Simulation summary

With r²SCAN, we obtain for PNb2VO10 in Pm a mean distance from the P site to its 6 nearest neighbours of 1.878 Å.
Calculations on Nb2TaP3 in Cmmm, orthorhombic with PBEsol (remark: doubtful: the result may have an error that comes from the set-up or the analysis) yield a mean distance from the P site to its 6 nearest neighbours of 2.561 Å.